DFT results

Crystal, Symmetry, Functional, Result
LiCuGeS₃, #11, r2SCAN meta-GGA, r2SCAN gap without the coupling 0.34 eV
La₂Rh₃Sb₂, #199, r2SCAN meta-GGA, permittivity at 633 nm (ε1) 1.1; permittivity at 633 nm (ε2) 15